TASK predicts that V_O defect in the interface region of a-SiO2 on a-InGaZnO4 (depth in a-InGaZnO4 = 1.3 Å, relative to interface 1) (remark: one site in one model; one charge is only metastable; the glass itself may hold the carrier; a lower structure may be missing; the same calculation in HSE06 missed its lab check) has a (+2/+1) charge transition level above the a-InGaZnO4 VBM of 2.53 eV.
HISS predicts that O-deficient site (V_O) with 2 H added, close to the a-Al2O3/a-InGaZnO4 interface (depth in a-Al2O3 = 1.4 Å, relative to interface 2) (remark: one site in one model; the passivant doesn't stay bonded at the defect; includes a wider rearrangement of the stack; an unsure charge correction; the same calculation in HSE06 missed its lab check) has a (+4/+2) charge transition level above the a-InGaZnO4 VBM of 2.98 eV.